We ran r²SCAN+rVV10 on a cadmium-on-silver substitution (site 1 of 2) in CaAg$_{6}$In$_{6}$ (space group C2/m, monoclinic) (1 in 12) and found that its DOS within ~0.4 eV of E$_{F}$ is 0.301 states/eV per atom. We ran r²SCAN+rVV10 on a neutral nickel antisite on the selenium site in NbNi$_{2}$Te$_{2}$Se (space group P$\bar{1}$, triclinic) (36-atom cell) and found that its DOS within ~0.4 eV of E$_{F}$ is 0.626 states/eV per atom. We ran r²SCAN+SOC on a bromine-on-oxygen substitution in pyrite-type iridium oxide (6.25% Br) and found that its DOS within ~0.4 eV of E$_{F}$ is 0.593 states/eV per atom. When V4Mn7NiGa4 (space group P-43m) is calculated with BEEF-vdW (remark: doubtful), the DOS within ~0.4 eV of E$_{F}$ is 0.917 states/eV per atom, the spin polarization ratio near the Fermi energy is -18.38 % and the highest spin moment of any atom is 2.058 μB. When a manganese-on-iridium substitution in B2 IrAl (space group Pm$\bar{3}$m, cubic) (1 in 16) is calculated with DFT (PBEsol), the DOS within ~0.4 eV of E$_{F}$ is 0.180 states/eV per atom. We ran DFT (r2SCAN) on Ir2RhCo4Ni (space group P4/mmm) and found that its DOS within ~0.4 eV of E$_{F}$ is 0.929 states/eV per atom, its spin polarization ratio near the Fermi energy is -47.93 % and its highest spin moment of any atom is 2.167 μB. We ran DFT (LDA) on Mg$_{2}$Ga (space group P$\bar{6}$2m, hexagonal) and found that its DOS within ~0.4 eV of E$_{F}$ is 0.318 states/eV per atom. When an indium-on-palladium substitution (site 2 of 4) in WPd$_{9}$Zn$_{2}$ (space group P4/mmm, tetragonal) (1 in 36) is calculated with DFT (r2SCAN), the DOS within ~0.4 eV of E$_{F}$ is 0.524 states/eV per atom. When a neutral vacancy on the magnesium sublattice (next to 12 Mg) in Mg$_{7}$In (space group Fm$\bar{3}$m, cubic) (64-atom cell) is calculated with hybrid DFT (HSE06), the DOS within ~0.4 eV of E$_{F}$ is 0.374 states/eV per atom. We ran DFT (r2SCAN) on an iron-on-palladium substitution in Pd$_{2}$CuAl (space group I4/mmm, tetragonal) (25% Fe) and found that its DOS within ~0.4 eV of E$_{F}$ is 0.409 states/eV per atom, its spin polarization ratio near the Fermi energy is -31.15 %, its total spin moment per cell is 2.34 μB and its highest spin moment of any atom is 2.643 μB. When NbNiSi (space group Pnma, orthorhombic) is calculated with HISS, the DOS within ~0.4 eV of E$_{F}$ is 0.376 states/eV per atom. We ran DFT (r2SCAN) on Cd substituting for V in A15 V3Pd (space group Pm-3n) (1 in 24) and found that its DOS within ~0.4 eV of E$_{F}$ is 1.143 states/eV per atom. When a neutral N interstitial in ZrV6Sn4 (space group C2/m) (33-atom cell) is calculated with hybrid DFT (HSE06), the DOS within ~0.4 eV of E$_{F}$ is 0.411 states/eV per atom. We ran HSE12 on a neutral zirconium self-interstitial in Hf$_{3}$ZrIn$_{3}$ (space group P6$_{3}$/m, hexagonal) (28-atom cell) and found that its DOS within ~0.4 eV of E$_{F}$ is 0.443 states/eV per atom. When In3Te4 (space group R-3m) is calculated with r²SCAN+SOC, the DOS within ~0.4 eV of E$_{F}$ is 0.211 states/eV per atom. When a neutral As vacancy in GaAlNAs (space group P2221) (32-atom cell) is calculated with DFT (PBEsol), the DOS within ~0.4 eV of E$_{F}$ is 0.139 states/eV per atom. When an indium-on-gold substitution in PtAu$_{2}$Zn (space group P4/mmm, tetragonal) (1 in 16) is calculated with DFT (PBEsol), the DOS within ~0.4 eV of E$_{F}$ is 0.204 states/eV per atom. We ran DFT (PBEsol) on a neutral Ta vacancy (5-fold site) in Sc2Ta3C4 (space group C2/m) (27-atom cell) and found that its DOS within ~0.4 eV of E$_{F}$ is 0.327 states/eV per atom. We ran r²SCAN+D3(BJ) on Sn2S3Te (space group P1) and found that its DOS within ~0.4 eV of E$_{F}$ is 0.148 states/eV per atom. We ran hybrid DFT (HSE06) on a neutral indium antisite on the silver site in ordered Sc$_{2}$AgIn$_{0.5}$Al$_{0.5}$ (space group R$\bar{3}$m, rhombohedral) (32-atom cell) and found that its DOS within ~0.4 eV of E$_{F}$ is 0.499 states/eV per atom. When TaTi$_{7}$N$_{4}$ (space group C2/m, monoclinic) (far pair) is calculated with r²SCAN+SOC, the DOS within ~0.4 eV of E$_{F}$ is 0.458 states/eV per atom. We ran DFT (PBEsol) on Fe$_{5}$Ni$_{6}$Cu (space group Cmmm, orthorhombic) and found that its DOS within ~0.4 eV of E$_{F}$ is 0.850 states/eV per atom, its spin polarization ratio near the Fermi energy is -39.43 % and its highest spin moment of any atom is 2.639 μB. We ran OFR2 on ordered Sn$_{2}$Cd$_{0.5}$Hg$_{0.5}$SeTe$_{2}$ (space group C2, monoclinic) and found that its DOS within ~0.4 eV of E$_{F}$ is 0.333 states/eV per atom. When Ca$_{2}$Pd$_{3}$Si (space group R$\bar{3}$m, rhombohedral) is calculated with DFT (LDA), the DOS within ~0.4 eV of E$_{F}$ is 0.378 states/eV per atom.